Computed values

One impact of a neutral 25 eV F atom on fluorinated m-HfO2(-111) slab with F coverage of 18.3 nm⁻² (0° incidence (along the normal), aimed 0.1 Å from the top Hf atom, passing an F 1.8 Å above the top at 0.54 Å and an Hf at the top at 0.10 Å, slab temperature 0 K) was studied in DFT-r2SCAN (remark: not checked against measurements; one trajectory, not a mean), where its lasting energy change (of the relaxed slab holding the F and whatever left it, at rest, over the untouched slab and the free projectile) equals 1.82 eV.